With PBE, we obtain for a 2D form of TiSnSe$_4$ [P2/m, #10] (4L) (remark: doubtful: it includes the strain energy of another functional's geometry) a cleaving energy of 0.03 J/m^2. Calculations on N substituting for O (site 5 of 6) in MgCdZnO3 [P3m1] (1 in 18) with PBEsol yield a lattice parameter a of 3.326 angstrom, a unit-cell parameter c of 16.51 angstrom, an average bond length at the dopant site (4 nearest neighbors) of 2.103 angstrom and a ΔV/V (per-atom volumes) of 0.141 %.